DFT results

When weberite-type Ho3TaO7 is calculated with DFT-HSE06 (remark: 4f levels left out), the computed Eg^dir is 5.35 eV.
We ran r2SCAN, with a core hole on Ta2Co2NiGe (space group Cmcm, #63) (element: Ni) and found that its mean EB(Ni 2p3/2) with the core hole included is 852.98 eV and its maximum Ni 2p3/2 BE difference between sites is 0.00 eV.
We ran isotropic Eliashberg theory in r2SCAN on Zr3NiIr2Bi3 (space group Imm2, #44) and found that its isotropic Eliashberg Tc (r2SCAN) is 0.2 K.
When Sr3Pd2O5 (space group Immm, #71) is calculated with r2SCAN+rVV10, the E_form is -2.15 eV atom⁻¹.
We ran r2SCAN+rVV10 on MgGa2ZrN4 (space group R3m, #160) and found that its cell volume per atom is 12.0 A^3/atom.
When Ta2Pt2GaAl (space group P-4m2) is calculated with DFT-r2SCAN, the E_form is -0.74 eV atom⁻¹.
When Ga3Ge4P3 (space group Imm2, #44) is calculated with r2SCAN, averaged at 300 K, the avg. mh* is 0.23 m_0.
When HfCuGeAs (space group P4/nmm, #129) is calculated with DFT-PBEsol, the room-temperature resistivity is 15.8 μΩ·cm.